{"compound": "GaAl₃P₄", "space_group": "No. 215", "system": "Sb dopant on a Ga site (Sb_Ga), chemically ordered alloy", "method": "r²SCAN", "distance from the Sb atom to its nearest neighbour, P (charge 0) [Å]": 2.65, "displacement of the Sb atom from the lattice site (charge 0) [Å]": 0.04}